Formula & System & Method & Remark & Result \\
\hline
(2×1)-reconstructed Si$_{0.5}$Ge$_{0.5}$(100) with each dimer atom capped by one H & PH3 adsorbed, supercell area of 1.22 nm² & transition-state theory on HSE06-D3(BJ)//r2SCAN+rVV10 & not checked against measurements; one random arrangement of the alloy & lg(k$_{des}$/s⁻¹), molecular desorption, T = 150 °C 11.5; lg(k$_{des}$/s⁻¹), molecular desorption, T = 250 °C 12.1; lg(k$_{des}$/s⁻¹), molecular desorption, T = 350 °C 12.4; lg(k$_{des}$/s⁻¹), molecular desorption, T = 450 °C 12.6 \\
clean TiN(100) & dicarbonyl(methylcyclopentadienyl)(nitrosyl)molybdenum adsorbed on a full inhibitor layer of acetylacetone (enol) (bound by Hacac → C5H7O2* + ½ H2; 3.4 per nm²), supercell area of 1.78 nm² & transition-state theory on r2SCAN+rVV10 & not checked against measurements; its electronic state is in doubt; with estimated vibrations & lg(k$_{des}$/s⁻¹), molecular desorption, T = 150 °C 12.7 \\
amorphous SiO2 with 4.1 OH per nm² & tetrakis(dimethylamido)titanium adsorbed on a full inhibitor layer of bis(dimethylamino)dimethylsilane (bound by SiMe2(NMe2)2 + H* → SiC4H12N* + C2H7N; 2.1 per nm²), 1.45 nm² cell & transition-state theory on HSE06-D3(BJ)//r2SCAN+rVV10 & not checked against measurements; one patch of a glass that a learned potential made; the slab has a lower form; with estimated vibrations & lg(k$_{des}$/s⁻¹), molecular desorption, T = 150 °C 11.0; lg(k$_{des}$/s⁻¹), molecular desorption, T = 250 °C 12.5 \\
OH-terminated amorphous Al$_{2}$O$_{3}$ (7.2 OH nm⁻²) & tetrakis(dimethylamido)hafnium adsorbed on a full inhibitor layer of acetic acid (bound by AcOH + OH* → C2H3O2* + H2O; 5.4 per nm²), less one molecule per cell,, supercell area of 1.11 nm² & transition-state theory on r2SCAN+rVV10 & not checked against measurements; one patch of a glass that a learned potential made; the reference layer relaxed to a lower form; the slab has a lower form; with estimated vibrations & lg(k$_{des}$/s⁻¹), molecular desorption, T = 150 °C 11.3 \\
bare Ru(0001) & pentakis(dimethylamido)tantalum adsorbed on a full inhibitor layer of bis(dimethylamino)dimethylsilane (bound by SiMe2(NMe2)2 → SiC6H17N2* + ½ H2; 1.9 per nm²), 1.57 nm² cell & transition-state theory on r2SCAN+rVV10 & not checked against measurements; with estimated vibrations & lg(k$_{des}$/s⁻¹), molecular desorption, T = 150 °C 12.3 \\
clean Cu(111) & tetrakis(dimethylamido)hafnium adsorbed on a full inhibitor layer of benzotriazole (bound by benzotriazole → C6H4N3* + ½ H2; 4.7 per nm²), supercell area of 1.48 nm² & transition-state theory on optB88-vdW//r2SCAN+rVV10 & not checked against measurements; with estimated vibrations & lg(k$_{des}$/s⁻¹), molecular desorption, T = 150 °C 9.9; lg(k$_{des}$/s⁻¹), molecular desorption, T = 250 °C 11.7; lg(k$_{des}$/s⁻¹), molecular desorption, T = 350 °C 12.9 \\
clean Mo(110) & tricarbonyl(cycloheptatriene)molybdenum adsorbed on a full inhibitor layer of bis(dimethylamino)dimethylsilane (bound by SiMe2(NMe2)2 → SiC6H17N2* + ½ H2; 2.0 per nm²), supercell area of 1.54 nm² & transition-state theory on rev-vdW-DF2//r2SCAN+rVV10 & not checked against measurements; it binds more strongly between the inhibitors; with estimated vibrations & lg(k$_{des}$/s⁻¹), molecular desorption, T = 150 °C 12.2 \\
clean W(110) & Mo(C6H6)2 adsorbed on a full inhibitor layer of acetic acid (bound by AcOH → C2H3O2* + ½ H2; 7.4 per nm²), supercell area of 1.48 nm² & transition-state theory on optB88-vdW//r2SCAN+rVV10 & not checked against measurements; a structure isn't fully relaxed; with estimated vibrations & lg(k$_{des}$/s⁻¹), molecular desorption, T = 150 °C 11.4; lg(k$_{des}$/s⁻¹), molecular desorption, T = 250 °C 12.4; lg(k$_{des}$/s⁻¹), molecular desorption, T = 350 °C 13.0 \\
hydroxylated monoclinic ZrO$_{2}$($\bar{1}$11) with 4.5 bridging OH nm⁻² & tetrakis(dimethylamido)zirconium adsorbed on a full inhibitor layer of (dimethylamino)trimethylsilane (bound by SiMe3(NMe2) + H* → SiC3H9* + C2H7N; 3.0 per nm²), supercell area of 1.33 nm² & transition-state theory on r2SCAN+rVV10 & not checked against measurements; with estimated vibrations & lg(k$_{des}$/s⁻¹), molecular desorption, T = 150 °C 11.8 \\
amorphous Si3N4 with 4.3 NH2 and 4.3 NH per nm² & MoCl5 adsorbed on a full inhibitor layer of CF3C2H4SH (bound by CF3C2H4SH + NH2* → C3H4SF3* + NH3; 3.4 per nm²), 1.16 nm² cell & transition-state theory on rev-vdW-DF2//r2SCAN+rVV10 & not checked against measurements; one patch of a glass that a learned potential made; the slab has a lower form; with estimated vibrations & lg(k$_{des}$/s⁻¹), molecular desorption, T = 250 °C 12.9 \\
H-passivated 4H-SiC(0001) with one H atom per top-layer Si & bis(cyclopentadienyl)ruthenium adsorbed, supercell area of 0.98 nm² & transition-state theory on ωB97M-V//r2SCAN+rVV10 & not checked against measurements; on the hexagonally stacked one of this polytype's two terraces & lg(k$_{des}$/s⁻¹), molecular desorption, T = 150 °C 11.3; lg(k$_{des}$/s⁻¹), molecular desorption, T = 250 °C 12.2; lg(k$_{des}$/s⁻¹), molecular desorption, T = 350 °C 12.8 \\
Si(100)-(2×1), with one H on each dimer atom & ethanol adsorbed, 1.18 nm² cell & transition-state theory on optB88-vdW//r2SCAN+rVV10 & not checked against measurements & lg(k$_{des}$/s⁻¹), molecular desorption, T = 150 °C 12.0; lg(k$_{des}$/s⁻¹), molecular desorption, T = 250 °C 12.7; lg(k$_{des}$/s⁻¹), molecular desorption, T = 350 °C 13.1 \\
OH-terminated amorphous HfO$_{2}$ (6.7 OH nm⁻²) & (cyclopentadienyl)tris(dimethylamido)hafnium adsorbed on a full inhibitor layer of acetylacetone (enol) (bound by Hacac + OH* → C5H7O2* + H2O; 3.3 per nm²), supercell area of 1.19 nm² & transition-state theory on optB88-vdW//r2SCAN+rVV10 & not checked against measurements; one patch of a glass that a learned potential made; with estimated vibrations & lg(k$_{des}$/s⁻¹), molecular desorption, T = 150 °C 8.6; lg(k$_{des}$/s⁻¹), molecular desorption, T = 250 °C 10.6; lg(k$_{des}$/s⁻¹), molecular desorption, T = 350 °C 12.0 \\